Relaxed structures from a DFT study of a Ge vacancy near the interface of SiO2 on Si0.75Ge0.25(001) strained to Si

They can include metastable forms and reference structures, such as a clean host or a free molecule. Learned potentials proposed many of the starting structures, and made any amorphous part.

A periodic cell (Ge19H6O69Si113), relaxed in HSE06:
207
Lattice="10.8886 0 0 0 10.8886 0 0.5327 0.1803 30.2467" pbc="T T T"
O 2.834 8.22 0.158
O 8.275 2.765 0.352
Si 1.732 7.074 0.591
Si 3.93 9.377 0.594
Si 1.285 1.375 0.719
Si 9.212 9.051 0.745
Si 4.683 4.095 0.839
Si 7.288 1.554 0.9
Si 7.497 7.355 0.861
Si 9.193 3.916 1.096
Si 2.929 5.395 1.841
Si 5.593 8.286 1.878
Si 2.82 0.077 1.952
Si 0.133 8.132 1.968
Si 8.383 10.786 2.081
Si 10.897 2.696 2.16
Si 7.924 5.575 2.415
Si 5.985 2.76 2.482
Si 4.296 6.806 3.194
Si 4.25 1.381 3.331
Si 1.542 4.086 3.284
Si 1.496 9.534 3.294
Si 9.667 6.815 3.396
Si 6.884 9.557 3.389
Si 9.622 1.278 3.462
Si 5.922 5.5 4.307
Si 7.98 2.636 4.459
Si 2.879 8.127 4.615
Si 2.94 2.788 4.66
Ge 0.116 5.379 4.71
Si 8.341 8.245 4.715
Ge 0.174 10.846 4.796
Ge 5.474 10.835 4.781
Si 9.465 3.995 5.917
Si 4.442 4.156 5.865
Ge 6.951 6.827 6.026
Ge 6.913 1.335 6.123
Ge 1.556 1.434 6.094
Ge 1.539 6.787 6.071
Si 4.118 9.447 6.115
Si 9.669 9.513 6.161
Si 10.914 2.728 7.379
Si 5.565 2.773 7.426
Si 2.993 5.415 7.357
Si 8.291 5.402 7.398
Si 0.144 8.134 7.472
Si 5.533 8.145 7.451
Si 2.84 10.873 7.478
Si 8.319 10.874 7.502
Si 1.52 4.057 8.685
Si 4.196 1.396 8.769
Si 9.64 1.38 8.846
Si 6.956 4.068 8.808
Si 4.205 6.795 8.836
Si 9.65 6.76 8.772
Si 1.484 9.503 8.828
Si 6.92 9.501 8.802
Si 2.846 2.729 10.139
Ge 11.041 5.388 10.14
Si 8.294 8.126 10.128
Si 8.298 2.742 10.219
Ge 5.575 5.408 10.212
Si 2.854 8.18 10.201
Ge 10.988 10.849 10.22
Ge 5.532 10.904 10.169
Ge 1.534 1.359 11.591
Ge 6.893 1.397 11.631
Si 4.19 4.042 11.59
Si 9.677 4.059 11.601
Ge 1.504 6.778 11.597
Ge 6.971 6.81 11.618
Si 9.583 9.449 11.559
Si 4.17 9.557 11.594
Si 10.922 8.094 12.937
Si 5.548 8.221 12.918
Si 8.22 10.792 12.918
Si 11.034 2.703 12.958
Si 2.908 5.413 12.983
Si 8.341 5.413 13.006
Si 2.856 10.887 13.05
Si 5.507 2.758 13.073
Si 9.61 1.268 14.17
Si 1.413 9.425 14.246
Si 1.547 4.037 14.316
Si 4.257 6.869 14.297
Si 6.963 4.115 14.403
Si 9.622 6.789 14.427
Si 6.863 9.502 14.364
Si 4.168 1.394 14.493
Si 10.873 10.727 15.528
Si 8.35 2.622 15.601
Si 2.793 8.137 15.631
Ge 11.079 5.389 15.716
Ge 5.761 5.715 15.77
Si 8.218 8.173 15.756
Ge 5.56 10.886 15.845
Si 2.996 2.952 15.868
O 1.012 0.825 16.333
Si 10.042 3.606 16.875
Si 4.191 4.572 17.008
Si 1.792 6.545 17.042
Si 3.943 9.576 17.049
Si 9.377 9.716 17.012
Si 7.283 1.147 17.079
Si 0.77 2.008 17.408
O 2.276 2.62 17.357
Ge 6.894 7.141 17.487
O 3.014 5.585 17.562
O 8.356 10.89 17.568
H 3.003 10.51 17.724
H 9.579 4.016 18.212
O 5.007 3.963 18.28
O 9.97 8.932 18.326
O 6.79 2.006 18.378
O 1.061 7.168 18.355
Si 5.283 8.526 18.614
O 11.185 1.327 18.792
Si 6.293 3.385 19.061
O 7.523 4.449 19.133
Si 10.609 7.656 19.103
O 9.557 6.412 19.181
Si 7.986 5.996 19.386
O 5.884 9.818 19.449
O 4.693 7.517 19.779
Si 10.91 1.264 20.375
O 5.802 3.089 20.556
O 11.048 8.152 20.576
O 9.322 1.186 20.737
Si 5.62 10.379 20.95
O 0.693 10.777 20.921
O 4.644 0.77 21.021
O 0.662 2.592 21.003
O 7.74 6.261 20.986
O 3.251 2.945 21.308
Si 4.545 7.646 21.396
Si 4.718 2.323 21.469
O 7.036 10.849 21.54
Si 10.934 9.433 21.553
Si 8.584 0.228 21.829
O 1.603 4.923 21.795
O 3.053 7.198 21.816
O 4.907 9.181 21.785
O 9.357 9.697 21.819
Si 1.789 3.305 21.901
O 5.535 6.676 22.211
Si 7.024 6.109 22.439
Si 2.333 6.048 22.695
O 0.791 9.151 22.947
O 5.253 2.501 22.985
O 6.939 4.578 22.967
O 8.714 0.909 23.277
O 1.556 2.733 23.393
O 3.42 5.239 23.577
O 7.747 6.988 23.596
O 1.31 6.72 23.735
Si 6.183 3.471 23.886
H 1.904 3.183 24.162
Si 0.668 8.127 24.185
O 10.022 7.855 24.526
Si 8.132 1.209 24.742
O 7.23 2.546 24.69
Si 8.605 7.256 24.945
O 5.269 4.207 25.003
Si 3.938 5.11 25.093
O 7.253 10.816 25.24
O 1.41 8.732 25.465
O 9.412 1.498 25.687
O 8.777 5.839 25.726
O 4.268 6.571 25.675
O 2.744 4.391 25.932
O 7.956 8.361 25.947
O 5.48 8.895 26.148
H 2.952 10.607 26.153
Si 6.947 9.59 26.259
O 0.861 2.649 26.501
Si 2.194 9.464 26.671
Si 4.608 7.685 26.798
Si 10.206 2.248 26.869
Si 2.049 3.557 27.132
O 9.417 3.636 27.198
Si 9.018 5.213 27.198
O 3.229 8.365 27.308
O 7.047 10.247 27.748
O 3.2 2.668 27.836
O 5.308 4.233 27.824
O 1.12 10.005 27.757
O 10.242 6.053 27.877
O 5.484 1.519 28.004
O 7.651 5.404 28.033
O 5.422 6.891 27.974
O 10.292 1.172 28.084
O 1.421 4.493 28.281
Si 4.692 2.86 28.433
Si 6.106 5.498 28.467
Si 6.203 0.284 28.778
Si 11.054 10.803 28.785
Si 11.342 5.584 28.972
O 10.006 9.748 29.437
O 1.43 6.756 29.507
O 5.08 10.242 29.485
H 7.864 7.128 29.697
O 7.165 0.976 29.864
O 1.027 0.483 30.019
H 2.482 2.536 30.103
O 4.755 3.054 30.058
O 5.99 5.344 30.087
O 10.486 4.985 30.202

A periodic cell (Ge39H12O138Si226, charge +2), relaxed in HSE06:
415
Lattice="10.8886 10.8886 0 -10.8886 10.8886 0 0.5327 0.1803 30.2467" pbc="T T T"
O -8.057 8.205 0.174
O 2.802 8.222 0.176
O -2.548 2.71 0.276
O -2.568 13.615 0.309
Si 1.66 7.123 0.614
Si -6.934 9.322 0.633
Si 3.93 9.325 0.647
Si -6.449 15.021 0.637
Si 4.412 15.006 0.628
Si 1.675 17.994 0.587
Si -1.749 9.122 0.74
Si -9.59 12.168 0.704
Si 1.272 12.164 0.702
Si -1.72 20.007 0.749
Si -1.434 3.782 0.846
Si -3.429 7.376 0.771
Si -3.65 12.493 0.831
Si 7.261 12.455 0.765
Si -3.407 18.271 0.781
Si -1.489 14.696 0.916
Si 2.831 16.313 1.842
Si 2.849 5.415 1.879
Si -5.298 8.202 1.948
Si -2.565 5.521 1.975
Si 0.08 8.209 1.976
Si 5.617 8.196 1.973
Si -8.053 10.928 1.97
Si 2.825 10.938 1.985
Si 5.685 13.653 2.045
Si 0.113 19.096 1.96
Si -2.602 10.854 2.113
Si 8.31 10.855 2.097
Si -2.632 16.443 2.086
Si 0.069 2.607 2.175
Si 0.064 13.514 2.181
Si -5.206 13.755 2.163
Si 4.21 6.803 3.24
Si 1.503 4.08 3.318
Si -6.677 6.777 3.256
Si -9.398 9.547 3.339
Si 1.484 9.539 3.322
Si -6.663 12.293 3.322
Si 4.221 12.3 3.322
Si 1.525 14.965 3.312
Si -3.891 4.145 3.39
Si -1.196 6.807 3.377
Si -4.031 9.543 3.412
Si 6.867 9.567 3.41
Si -1.154 17.702 3.379
Si -1.298 12.211 3.501
Si 9.625 12.177 3.516
Si -4.009 15.212 3.578
Si -8.008 8.166 4.655
Si -2.594 8.181 4.717
Si 2.889 8.152 4.698
Si -7.998 13.656 4.682
Si 2.886 13.651 4.713
Ge 5.539 16.336 4.736
Si -2.596 19.051 4.675
Si -2.578 2.756 4.773
Ge 0.135 5.409 4.753
Ge 0.118 10.833 4.836
Ge -5.376 10.909 4.785
Ge 5.516 10.92 4.783
Si -2.621 13.694 4.811
Ge 0.163 16.297 4.759
Ge 0.126 21.698 4.819
Ge -3.946 6.831 6.146
Ge 1.517 6.824 6.131
Si -6.723 9.493 6.132
Si 4.166 9.509 6.131
Ge 1.535 12.274 6.141
Si 4.202 14.969 6.149
Ge -3.935 17.634 6.088
Ge 1.553 17.712 6.131
Si -1.229 4.059 6.169
Si -1.273 9.472 6.179
Ge -9.368 12.277 6.172
Ge -3.942 12.27 6.176
Ge 6.933 12.3 6.173
Si -6.741 14.887 6.24
Si -1.188 14.929 6.172
Si -1.283 20.349 6.2
Si 0.117 2.726 7.55
Si -2.582 5.423 7.517
Si 2.882 5.475 7.54
Si 5.515 8.128 7.471
Si -5.343 8.191 7.526
Si 0.113 8.158 7.533
Si -8.032 10.858 7.525
Si 2.851 10.863 7.533
Si 8.291 10.874 7.534
Si 5.55 13.648 7.545
Si -2.574 16.251 7.507
Si 2.884 16.326 7.542
Si 0.121 19.03 7.52
Si -2.577 10.871 7.552
Si -5.291 13.63 7.561
Si 0.143 13.593 7.561
Si 6.928 9.484 8.848
Si 1.523 4.043 8.883
Si -1.24 6.79 8.87
Si 4.208 6.826 8.927
Si -3.964 9.523 8.887
Si 1.484 9.506 8.881
Si 9.633 12.249 8.909
Si -6.717 12.262 8.868
Si -1.243 12.252 8.915
Si 4.187 12.268 8.856
Si 1.527 14.946 8.884
Si -3.923 14.957 8.924
Si 6.955 14.966 8.89
Si -1.249 17.683 8.859
Si 4.209 17.717 8.905
Si 1.479 20.392 8.879
Si -2.591 8.153 10.22
Ge 5.523 10.88 10.231
Ge 0.11 16.278 10.248
Si -2.599 19.032 10.212
Ge 0.128 5.412 10.254
Si 2.843 8.197 10.283
Ge -5.346 10.911 10.261
Ge 0.115 10.852 10.291
Si -8 13.622 10.271
Si -2.578 13.612 10.309
Si 2.886 13.615 10.268
Si 8.295 13.625 10.284
Ge -5.306 16.321 10.295
Ge 5.581 16.325 10.28
Si 2.848 19.079 10.27
Ge 0.11 21.743 10.279
Si -1.287 9.467 11.635
Si 9.598 9.467 11.626
Si -1.228 4.056 11.679
Ge -3.912 6.824 11.692
Ge 1.514 6.784 11.682
Si -6.728 9.568 11.663
Si 4.166 9.564 11.669
Ge -9.358 12.247 11.672
Ge -3.998 12.295 11.717
Ge 1.537 12.25 11.675
Ge 6.889 12.28 11.683
Si -6.665 14.95 11.69
Si -1.23 14.949 11.697
Si 4.224 14.951 11.673
Ge -3.911 17.713 11.704
Ge 1.503 17.675 11.665
Si 0.146 2.715 13.03
Si 0.045 8.106 13.009
Si -5.339 8.235 12.982
Si 5.546 8.233 12.991
Si -2.657 10.806 12.986
Si 8.226 10.808 12.972
Si 0.15 13.599 13.037
Si 0.042 18.993 13.001
Si -2.548 5.422 13.08
Si 2.917 5.419 13.068
Si -8.026 10.896 13.124
Si 2.862 10.896 13.128
Si 5.528 13.66 13.144
Si -2.551 16.308 13.094
Si 2.912 16.304 13.052
Si -5.358 13.668 13.168
Si -1.277 12.172 14.238
Si 9.607 12.171 14.227
Si 1.426 9.43 14.313
Si 4.256 17.772 14.349
Si 1.422 20.32 14.306
Si 1.553 4.041 14.393
Si 4.262 6.881 14.365
Si -4.014 9.517 14.417
Si 6.876 9.522 14.414
Si 1.554 14.933 14.392
Si -1.25 6.796 14.485
Si 4.176 12.304 14.548
Si -3.914 15.019 14.498
Si 6.977 15.011 14.476
Si -1.25 17.689 14.487
Si -6.715 12.301 14.555
Si 0.009 10.753 15.582
Si 10.894 10.756 15.574
Si 2.807 8.154 15.7
Si -2.513 13.529 15.682
Si 8.374 13.53 15.673
Si 2.806 19.043 15.69
Ge 0.203 5.405 15.787
Ge -5.117 5.744 15.819
Ge 5.771 5.747 15.837
Si -2.636 8.205 15.798
Si 8.254 8.211 15.795
Ge 0.204 16.294 15.789
Si 3.01 2.963 15.94
Ge -5.312 10.908 15.893
Ge 5.578 10.913 15.889
Si 3.013 13.855 15.937
O 1.054 0.896 16.293
O 1.06 11.777 16.304
Si -0.821 3.621 16.951
Si -0.816 14.508 16.954
Si 4.201 4.598 17.07
Si 1.806 6.566 17.107
Si -6.932 9.608 17.086
Si 3.96 9.614 17.087
Si -1.482 9.748 17.075
Si 9.407 9.754 17.071
Si -3.593 12.05 17.134
Si 7.295 12.054 17.131
Si 4.205 15.49 17.062
Si 1.809 17.459 17.103
Si 0.795 2.013 17.44
O 2.303 2.625 17.434
Si 0.802 12.902 17.443
O 2.309 13.515 17.431
Ge -3.961 7.174 17.508
Ge 6.93 7.183 17.505
O 3.019 5.598 17.626
O -2.523 10.903 17.618
O 8.366 10.909 17.616
O 3.024 16.493 17.619
H -7.873 10.542 17.761
H 3.022 10.548 17.763
H -1.28 4.011 18.293
O -5.868 14.866 18.326
H -1.264 14.897 18.301
O 5.027 14.876 18.319
O 1.084 7.205 18.411
O -0.902 8.956 18.383
O -4.084 12.913 18.422
O 6.806 12.918 18.42
O 1.093 18.103 18.408
O -0.898 19.85 18.377
Si -5.562 8.57 18.622
Si 5.33 8.577 18.62
O 0.293 1.241 18.765
O 0.299 12.138 18.772
Si -4.57 14.301 19.095
Si 6.315 14.302 19.098
O -3.345 15.37 19.134
Si -0.259 18.571 19.149
O -3.346 4.48 19.156
O -1.308 6.429 19.2
Si -0.263 7.678 19.157
O -1.301 17.318 19.18
Si -2.882 6.026 19.401
Si -2.875 16.916 19.379
O -4.972 9.868 19.451
O 5.923 9.87 19.453
O -6.136 7.545 19.771
O 4.747 7.551 19.763
Si 0.028 1.267 20.357
Si 0.025 12.155 20.361
O 0.162 8.169 20.633
O -5.05 14.01 20.59
O 5.823 14.005 20.588
O 0.154 19.06 20.629
O -1.561 12.093 20.733
O 9.333 12.102 20.735
O 0.675 2.634 20.887
O 0.662 13.521 20.905
O -3.143 6.325 20.986
Si -5.256 10.427 20.952
Si 5.637 10.426 20.955
O -10.189 10.805 20.958
O 0.699 10.804 20.96
O -6.242 11.699 21.011
O 4.641 11.69 21.015
O -3.137 17.217 20.961
O -7.631 13.883 21.242
O 3.245 13.87 21.248
Si -6.325 7.69 21.38
Si 4.567 7.687 21.373
Si 4.703 13.244 21.461
Si -6.176 13.252 21.459
O 1.593 4.988 21.647
Si 0.047 9.463 21.594
O -3.85 10.899 21.559
O 7.04 10.911 21.559
O 1.591 15.875 21.649
Si 0.043 20.354 21.592
O 3.047 7.283 21.732
O 3.045 18.167 21.733
Si 1.782 3.369 21.793
O -5.966 9.222 21.776
O 4.938 9.214 21.779
O -1.533 9.728 21.842
O 9.354 9.736 21.844
Si -2.298 11.151 21.838
Si 8.592 11.162 21.84
Si 1.774 14.257 21.803
O -5.356 6.713 22.212
O 5.536 6.696 22.19
Si -3.869 6.133 22.429
Si -3.862 17.015 22.402
Si 2.33 6.098 22.563
Si 2.327 16.984 22.566
O -3.925 4.581 22.898
O -3.9 15.461 22.868
O 0.783 9.185 22.993
O -5.672 13.437 22.986
O 5.209 13.43 22.987
O 0.778 20.071 22.991
O 1.517 2.833 23.289
O -2.162 11.84 23.284
O 8.726 11.853 23.285
O 1.511 13.731 23.304
O 3.47 5.278 23.364
O 3.459 16.159 23.375
O -3.167 6.982 23.618
O -3.16 17.868 23.586
O 1.336 6.724 23.663
O 1.335 17.612 23.664
Si -4.681 14.406 23.824
Si 6.184 14.399 23.84
H 1.969 3.235 24.035
H 1.931 14.163 24.05
Si 0.667 8.098 24.175
Si 0.664 18.986 24.175
O -0.864 7.794 24.503
O -0.865 18.671 24.502
Si -2.798 12.115 24.731
Si 8.084 12.114 24.731
O -3.677 13.467 24.668
O 7.193 13.461 24.678
Si 3.926 5.13 24.892
O 5.3 15.226 24.916
O -5.549 15.255 24.896
Si 3.913 16.039 24.906
Si -2.299 18.129 24.927
Si -2.294 7.257 24.95
O -3.698 10.834 25.191
O 7.187 10.823 25.172
O 1.375 8.663 25.494
O 1.369 19.553 25.494
O 2.758 4.213 25.555
O 4.058 6.575 25.585
O 2.714 15.198 25.613
O 4.102 17.499 25.554
O -1.562 12.359 25.744
O 9.315 12.362 25.75
O -2.156 16.725 25.74
O -2.135 5.859 25.77
O -2.926 8.399 25.923
O 7.946 8.377 25.895
O 5.435 8.843 25.968
O -5.433 8.873 26.033
H -8.037 10.621 26.108
H 2.837 10.635 26.115
Si -3.984 9.594 26.197
Si 6.882 9.568 26.154
O 0.77 2.697 26.402
O 0.767 13.592 26.393
Si -6.336 7.683 26.676
Si 4.54 7.676 26.664
Si -8.738 9.457 26.659
Si 2.148 9.462 26.66
Si -0.73 2.258 26.868
Si 2.039 3.583 26.85
Si -0.728 13.148 26.863
Si 2.028 14.474 26.878
O -1.508 3.642 27.225
Si -1.903 5.219 27.234
O -1.517 14.525 27.225
Si -1.908 16.103 27.209
O -7.652 8.403 27.286
O 3.242 8.418 27.289
O -7.768 13.547 27.611
O 3.137 13.521 27.559
O -3.92 10.24 27.699
O 6.926 10.184 27.663
O 5.327 15.034 27.674
O -5.581 15.064 27.677
O 1.622 4.8 27.818
O -5.504 6.834 27.791
O 5.395 6.857 27.788
O 1.086 9.968 27.783
O 1.095 20.864 27.778
O 1.588 15.595 27.945
O -0.689 16.946 27.9
O -0.702 6.054 27.966
O 5.359 12.329 28.018
O -5.522 12.359 27.986
O -3.274 5.391 28.066
O -0.54 12.098 28.097
O 10.345 12.092 28.096
O -3.272 16.286 28.056
Si -6.31 13.738 28.266
Si 4.575 13.719 28.256
Si 6.034 16.343 28.338
Si -4.852 16.363 28.334
Si 6.171 11.123 28.734
Si -4.733 11.164 28.748
Si 0.588 5.54 28.799
Si 0.128 10.787 28.786
Si 11.028 10.789 28.787
Si 0.552 16.459 28.819
O -0.979 9.772 29.418
O 9.931 9.767 29.425
O 1.419 6.715 29.543
O 1.399 17.657 29.5
H -3.173 7.321 29.585
O -5.773 10.214 29.551
O 5.153 10.184 29.586
H -3.159 18.165 29.608
O 7.241 11.831 29.709
O -3.745 11.913 29.786
O 4.394 14.034 29.84
O 0.044 4.474 29.875
O -6.437 14.028 29.863
O -5.094 16.276 29.949
O 5.787 16.255 29.947
H 2.393 2.41 29.991
H 2.365 13.283 29.978
O -0.088 15.524 29.963
O 0.946 11.244 30.105
O -9.926 11.26 30.097
